Simulation summary

Q: What does ωB97X-D3(BJ) give for the gas-phase protolysis Rh(hfac)(CO)2 + CH3OH → Rh(CH3O)(CO)2 + Hhfac (Hhfac: hexafluoroacetylacetone (enol), hfac: hexafluoroacetylacetonate)?
A: The Rh–O bond distance (reacting bond, first reactant) is 2.05 angstrom, the Mayer bond index for the Rh-O bond that reacts in the first reactant is 0.74, the Hirshfeld atomic charge on rhodium in reactant 1 is 0.25 e, the r(H-O) for the reacting bond of reactant 2 is 0.96 angstrom and the H-O Mayer BO (reacting bond, reactant 2) is 0.98.